ωB97M(2)//PBE0-D3(BJ) run on gas-phase reaction SiHMe3 + NH3 → SiHMe2(NH2) + CH4 (remark: not checked against measurements; the barrier from the reactants' complex may be much higher) finished: activation enthalpy at 298 K (one step, from separated reactants) = 214.5 kJ/mol
detailed balance with unit sticking on rev-vdW-DF2 run on SiCl3OH* on Si-terminated t-MoSi2(112) (remark: this method missed its lab check on binding energies) finished: log10 of the desorption rate constant in s⁻¹ (200 °C) = 11.6, log10 of the desorption rate constant in s⁻¹ (300 °C) = 12.5, log10 of the desorption rate constant in s⁻¹ (400 °C) = 13.0
B2GP-PLYP-D3(BJ)//ωB97X-D3(BJ) run on gas-phase dissociative ionization e⁻ + CoCp → Co + Cp⁺ + 2 e⁻ (remark: not checked against measurements) finished: thermochemical threshold energy at 0 K = 11.17 eV
transition-state theory on r2SCAN+rVV10 run on a-HfO2 with an OH site density of 6.7 sites/nm², reaction O-H* + HfCl4 → O-HfCl3* + HCl at a full inhibitor layer of pyrrole (bound by pyrrole + OH* → C4H4N* + H2O; 3.3 per nm²), less one molecule per cell,, 1.19 nm² slab cell, gas phase at 10 Pa (remark: not checked against measurements; one patch of a glass that a learned potential made; with estimated vibrations) finished: log10 of the net rate per site in s⁻¹, ignoring competing reactions (150 °C) = -4.0, log10 of the net rate per site in s⁻¹, ignoring competing reactions (250 °C) = -0.8, log10 of the net rate per site in s⁻¹, ignoring competing reactions (350 °C) = 1.5
transition-state theory on r2SCAN+rVV10 run on amorphous TiO2 with 4.1 OH per nm², reaction TiCl4 → TiCl3* + Cl*, 1.46 nm² cell, gas at 10 Pa (remark: this method missed its lab check on sticking probabilities; one patch of a glass that a learned potential made; the adsorbed molecule has a nearly broken bond; with estimated vibrations) finished: log10 of the prefactor of the reaction from the adsorbed state in s⁻¹ (250 °C) = 13.1, log10 of the rate constant of the reaction from the adsorbed state in s⁻¹ (250 °C) = 9.2
PBE0-D3(BJ)//ωB97X-D3(BJ) run on the gas-phase dissociative electron attachment e⁻ + AlH2(NHMe) → AlH2⁻ + NHMe (remark: not checked against measurements) finished: thermochemical threshold energy at 0 K = 3.12 eV
r2SCAN run on amorphous InGaZnO4 (cooled at 270 K/ps), O atom (bonded to 2 In and 2 Zn; 3.24 Å from the defect) at interstitial H (charge -1; as H on metal; nearest metals Ga at 1.5 Å, Zn at 2.5 Å, In at 2.6 Å, Zn at 2.9 Å and In at 3.3 Å) (remark: not checked against measurements; a learned potential made the glass; usually not the lowest form at this charge; without the cell's charged background, about 0.2 eV higher per unit of positive charge; with the core hole its sign may differ) finished: initial-state O 1s binding-energy shift (relative to its element's mean in the defect-free film) = -0.59 eV, initial-state O 1s binding-energy shift (relative to the same atom without the defect) = -0.05 eV
rev-vdW-DF2 run on bond scission of adsorbed SiClN(CH3)2 that gives N(CH3)2* and SiCl* on the Si-terminated (110) surface of Mo3Si (remark: not checked against measurements) finished: reaction energy (each species adsorbed separately) = 0.33 eV
transition-state theory on ωB97M-V//r2SCAN+rVV10 run on a-SiO2 with an OH site density of 4.1 sites/nm², Mo(CO)6 adsorbed on a full inhibitor layer of butyl(dimethylamino)dimethylsilane (bound by SiMe2(nBu)(NMe2) + H* → SiC6H15* + C2H7N; 2.1 per nm²), 1.45 nm² slab cell, gas phase at 10 Pa (remark: not checked against measurements; one patch of a glass that a learned potential made; the slab has a lower form; with estimated vibrations) finished: log10 of the equilibrium fractional coverage by the intact molecule, ignoring reactions (250 °C) = -8.7
r2SCAN+rVV10 run on clean α-Al2O3(0001), surface O atom (bonded to 4 Al; level with the adsorbate-free surface's top heavy atom) beside reacted NF3 (split into NO (with O from the slab, with no bond to the surface) and 3 × F (on Al)), θ = 0.73 nm⁻² (remark: other products may be lower) finished: shortest bond length O-Al = 1.73 Å, longest bond length O-Al = 2.12 Å
r2SCAN+rVV10//rev-vdW-DF2 run on the reaction CH3CH2CH2C* → CH3CH2CHC* + H* on Ir(111) (remark: the same calculation in rev-vdW-DF2 missed its lab check) finished: activation barrier from the adsorbed reactant = 0.64 eV
r2SCAN + T-matrix and Boltzmann transport run on α-Ga2O3, Fe in an interstitial position (Fe_i), charge state +2, 4 unpaired electrons, free-carrier scattering neglected, defect concentration 1 × 10²⁰ cm⁻³, directionally averaged (remark: this method missed its lab check on dopants that give free carriers; the defect's scattering is probably a little low; leaves out scattering by the defect's spin or reorientation) finished: lattice thermal conductivity at 200 K = 18.7 W/(m K), lattice thermal conductivity at 400 K = 9.59 W/(m K), lattice thermal conductivity at 600 K = 6.64 W/(m K)
optB88-vdW//rev-vdW-DF2 run on reaction HCl* + O* → OH* + Cl* on Ni/Si-terminated NiSi(111) precovered with 10.4 O per nm², slab cell with a surface area of 1.16 nm² (remark: the same calculation in rev-vdW-DF2 missed its lab check on clean surfaces' barriers; the surface itself rearranges; the layer rearranges into a lower form than its reference; an adsorbed state may be short-lived; the layer has a lower arrangement that the search missed; the layer rearranges into a higher form than its reference, and a lower one may exist; the search may have missed a lower arrangement of the layer; may include a further rebuilding of the surface; the top lies below the separated reactants or products) finished: reverse activation barrier from the separately adsorbed products = 0.37 eV
r2SCAN-D4//ωB97X-D3(BJ) run on gas-phase dissociative ionization e⁻ + tBuNHNH2 → (CH3)2CNHNH2⁺ + CH3 + 2 e⁻, parent molecule: tert-butylhydrazine finished: thermochemical threshold energy at 0 K = 8.22 eV
HSE06 run on orthorhombic ZrO2 in Pca2_1, Cu atom occupying a Zr lattice site (Cu_Zr), atoms exchanged with reservoirs of the pure elements (remark: a hybrid suits this metal reservoir poorly; not checked against measurements) finished: formation energy with Fermi level at valence band top (charge -2) = 14.72 eV, formation energy with Fermi level at valence band top (charge -3) = 18.59 eV
r2SCAN run on a-GaZnO (Ga:Zn = 1:5), O atom (bonded to 1 Ga and 3 Zn; 3.86 Å from the defect) at interstitial H (charge +1; as a hydroxyl; nearest metals Zn at 2.4 Å, Zn at 2.4 Å, Zn at 2.6 Å, Zn at 2.8 Å and Zn at 2.8 Å) (remark: not checked against measurements; a learned potential made the glass; includes a lasting rearrangement of the glass; without the cell's charged background, about 0.2 eV higher per unit of positive charge; with the core hole its sign may differ) finished: initial-state O 1s binding-energy shift (relative to its element's mean in the defect-free film) = -0.30 eV, initial-state O 1s binding-energy shift (relative to the same atom without the defect) = -0.05 eV